Calculated properties

When Mg substituting for Si at the (112)[1-10] symmetric tilt grain boundary in C11b WSi2 (substituting on the most open Si site, one solute atom per 0.82 nm²) is calculated with r²SCAN (remark: not checked against measurements), the E_seg relative to a substitutional site in bulk WSi2 (negative if bound) is -0.23 eV. We ran r²SCAN on Ni on the W site at the coincidence interface between tetragonal WSi2(110) and Ti-terminated TiN(111) (areal solute density 1/0.71 nm⁻², commensurate 4:9 surface cells, θ = 0.2°, ε(TiN) = 1.2%, 0.4%) (remark: not checked against measurements; an idealized interface, with no sites tried inside the TiN) and found that its impurity segregation energy at the most favourable site with respect to a substitutional lattice site in bulk WSi2 (negative = exothermic) is -2.40 eV.